1. In (I4/mmm), body-centred tetragonal structure, in tension along [110], other stresses relaxed: DFT-r2SCAN (remark: in r2SCAN the structure is unstable, or nearly so, even before it's strained) d(In–In) (most elongated In–In bond, tensile strain ε = 0%) 3.227 Å, d(In–In) (most elongated In–In bond, tensile strain ε = 1%) 3.241 Å, d(In–In) (most elongated In–In bond, tensile strain ε = 1.75%) 3.256 Å, d(In–In) (most elongated In–In bond, tensile strain ε = 2.1%) 3.262 Å, d(In–In) (most elongated In–In bond, tensile strain ε = 2.5%) 3.270 Å